| formula | symmetry | case | method | electronic density of states near the Fermi level (within about 0.2 eV) [states/eV per atom] |
|---|---|---|---|---|
| PtNiGeSi | Pmn21, no. 31 | - | GGA-PBEsol | 0.282 |
| Ge5C3 | Pm, no. 6 | 3 GPa | r2SCAN meta-GGA | 0.281 |